Calculated properties

PBE0-D3(BJ)//ωB97X-D3(BJ) predicts that the gas-phase ion-pair formation e⁻ + InMe(SiMe3) → InMe⁻ + SiMe3⁺ + e⁻ (remark: not checked against measurements) has a minimum energy thermochemically required for the reaction at 0 K of 7.13 eV.

r2SCAN ΔSCF on r2SCAN+rVV10 geometries gives a surface Al atom (bonded to 3 N, and to Cl of the adsorbate; 0.1 Å below the adsorbate-free surface's top heavy atom) beside intact adsorbed SiMe3Cl on AlN(10-10) (clean surface) (coverage 1.08 per nm²) (remark: its lab check passed, but had no case like this; at best metastable, as a reacted form is lower) an Al 2p3/2 BE shift from the substrate signal of 0.70 eV, a ΔBE_initial(Al 2p3/2) vs. substrate peak of 0.60 eV and a ΔBE_final(Al 2p3/2) vs. substrate peak of 0.10 eV.

TASK on r2SCAN geometries predicts that the F-43m InAs host with carbon incorporated at 1.56% of the arsenic lattice positions (2.8×10²⁰ cm⁻³) (periodic array of neutral dopants, at the undoped r2SCAN+rVV10 lattice, no spin-orbit coupling) (remark: not checked against measurements) has an εv − εF of 0.115 eV and a conduction band minimum relative to the Fermi level of 0.733 eV.

rev-vdW-DF2 gives OH adsorbed on Si-terminated IrSi(011) (axes b < a < c) (remark: this method missed its lab check) a formation energy ΔEf with respect to gaseous H2O and H2 of -1.25 eV.